crystal; space group; case; method; result; measured
hexagonal Cu6ZnGe; P-6m2, #187; +1.6% biaxial strain parallel to (0001); LDA (VWN); electronic density of states near the Fermi level (within about 0.2 eV) 0.322 states/eV per atom; -
AuCuSnBi; P3m1; +1% biaxial strain in the (11-20) plane; PBE; "electronic density of states near the Fermi level (within about 0.2 eV) 0.449 states/eV per atom; mean carrier speed at the Fermi energy 7.956 10⁵ m/s; energy relative to the unstrained structure 1.270 meV/atom; mean in-plane stress σ_∥ (positive = tensile) 0.856 GPa"; -
rhombohedral Fe2O3; R-3c, #167; +0.5% strain applied along the [1-100] axis; PBE; "electronic density of states near the Fermi level (within about 0.2 eV) 0.759 states/eV per atom; spin polarization around the Fermi energy -98.53 %; maximum atom-resolved spin moment 0.863 μ_B; energy relative to the unstrained structure -0.280 meV/atom; uniaxial tensile stress (negative in compression) -0.138 GPa"; unstrained Fe2O3 (α, corundum, R-3c): ordered moment 5 μB (for Fe)
orthorhombic NbMoO5; Amm2, #38; -; PBE; "electronic density of states near the Fermi level (within about 0.2 eV) 0.257 states/eV per atom; spin polarization around the Fermi energy 25.50 %"; -
hexagonal ScVSe2Te2; P-6m2, #187; +1% biaxial strain parallel to (0001); LDA; "electronic density of states near the Fermi level (within about 0.2 eV) 0.582 states/eV per atom; spin polarization around the Fermi energy -26.81 %; maximum atom-resolved spin moment 0.996 μ_B"; -
rhombohedral InBP2; R3m, #160; -2.4% biaxial strain parallel to (0001); LDA; "electronic density of states near the Fermi level (within about 0.2 eV) 0.214 states/eV per atom; mean carrier speed at the Fermi energy 4.740 10⁵ m/s; mean in-plane stress σ_∥ (positive = tensile) -2.912 GPa"; -
trigonal ordered HfS1.5Te0.5; P3m1, #156; -; r2SCAN; electronic density of states near the Fermi level (within about 0.2 eV) 0.177 states/eV per atom; -
hexagonal Ru5Pt3; P-6m2, #187; -; PBEsol; electronic density of states near the Fermi level (within about 0.2 eV) 1.093 states/eV per atom; -